{"formula": "BeCd2ZnTe4", "sg": "R3m, No. 160", "xc": "DFT (PBEsol)", "formation energy per atom [eV atom⁻¹]": -0.3}